| formula | space group | system | theory | remark | result |
|---|---|---|---|---|---|
| AlCrF$_{6}$ | R-3 | T = 600 K | r²SCAN+U | - | intragranular κ$_{lat}$ along the a axis (grain size 100 nm) 5.5 W m-1 K-1; κ$_{L}$ along b in a single 100 nm grain 5.5 W m-1 K-1; intragranular κ$_{lat}$ along the c axis (grain size 100 nm) 7.8 W m-1 K-1 |
| La3BiS6 | R-3 | at 300 K | r²SCAN+rVV10 | - | ω at 50% κ$_{ph}$ accumulation 29 cm^-1; ω at 90% κ$_{ph}$ accumulation 92 cm^-1 |
| TiCu3 | Pmmn | at 300 K | r2SCAN meta-GGA | metallic, and in good metals electrons carry most of the heat; the lattice part leaves out scattering by electrons, so may be too high | electronic part of the thermal conductivity at room temperature derived from the electrical resistivity via the W–F law 26 W m-1 K-1; phononic part of the thermal conductivity for heat flow along the crystallographic a axis 6.6 W m-1 K-1; κ$_{L}$ along b 5.6 W m-1 K-1; lattice thermal conductivity along [001] 6.1 W m-1 K-1 |
| SrZr(BO$_{3}$)$_{2}$ | R-3 | T = 600 K | r2SCAN meta-GGA | - | third-order anharmonic force in classically sampled thermal configurations as a percent of the harmonic force 20; percent of heat-carrying phonon scattering due to four-phonon processes 18; percentage of κ$_{lat}$ carried by phonon coherences 19 |
| CuHgInTe$_{3}$ | Cm | T = 300 K | r²SCAN+rVV10 | - | third-order anharmonic force in classically sampled thermal configurations as a percent of the harmonic force 24; percent of heat-carrying phonon scattering due to four-phonon processes 29; percentage of κ$_{lat}$ carried by phonon coherences 4 |
| CuCoP2O7 | P1 | - | r²SCAN+U and HSE06 | signs depend on the cell's orientation | piezoelectric stress coefficient e$_{11}$ -0.40 C/m²; piezoelectric stress coefficient e$_{12}$ 0.74 C/m²; piezoelectric stress coefficient e$_{13}$ -0.67 C/m²; piezoelectric stress coefficient e$_{14}$ 0.01 C/m²; piezoelectric stress coefficient e$_{15}$ -0.59 C/m²; piezoelectric stress coefficient e$_{16}$ 1.01 C/m² |
| AgBO$_{2}$ | Cc | - | r2SCAN meta-GGA | - | refractive index for light polarized at θ = 77° from z and φ = 180° from x 1.760; index of refraction for b-polarized light 1.788; refractive index for light polarized at θ = 13° from z and φ = 0° from x 1.898 |
| Li$_{7}$NbO$_{6}$ | R3 | holes | HSE06 with spin–orbit coupling | - | S at carrier concentration 1e+18 cm⁻³ and T = 600 K 748 μV K⁻¹; S at carrier concentration 1e+19 cm⁻³ and T = 600 K 550 μV K⁻¹; S at carrier concentration 1e+20 cm⁻³ and T = 600 K 356 μV K⁻¹; S at carrier concentration 1e+21 cm⁻³ and T = 600 K 187 μV K⁻¹ |